DFT results

We ran transition-state theory on HSE06-D3(BJ)//r2SCAN+rVV10 on the etch step (*O)SiF3 + CHF3(g) → *OCHF2 + SiF4(g) (CHF3 breaking the last Si-O back bond; once the site has reacted with 1 HF) on amorphous SiO2 with an areal fluorine density of 4.1 atoms/nm² (Si site, reactant r(Si-F) = 1.56, 1.57, 1.57 Å and r(Si-O) = 1.61 Å, rupture of the 1.61 Å bond, A_cell = 1.45 nm²) (remark: r2SCAN+rVV10 missed its lab check on barriers; one patch of a glass that a learned potential made; one site of one small amorphous model; the surface is metastable, as it has a lower form) and found that its log10 of the rate of crossing the barrier in s⁻¹ (from the gas at 1 Torr, per free site, 25 °C) is -42.5, its log10 of the rate of crossing the barrier in s⁻¹ (from the gas at 1 Torr, per free site, 250 °C) is -23.9, its log10 of the rate of crossing the barrier in s⁻¹ (from the gas at 1 Torr, per free site, 600 °C) is -13.9 and its log10 of the rate constant of crossing the barrier in s⁻¹ (from the adsorbed state, 25 °C) is -32.8.

When the etch step (*Si)(*SiH)2SiH + HF(g) → (*SiH)2SiHF + *SiH (HF breaking the Si-Si back bond) on H/Si(110) at a coverage of one H on every top-layer Si atom (1.25 nm² supercell) is calculated with transition-state theory on RPBE//r2SCAN+rVV10 (remark: r2SCAN+rVV10 missed its lab check on barriers), the log10 of the rate of crossing the barrier in s⁻¹ (from the gas at 1 Torr, per free site, 25 °C) is -29.5, the log10 of the rate of crossing the barrier in s⁻¹ (from the gas at 1 Torr, per free site, 250 °C) is -15.4 and the log10 of the rate of crossing the barrier in s⁻¹ (from the gas at 1 Torr, per free site, 600 °C) is -7.8.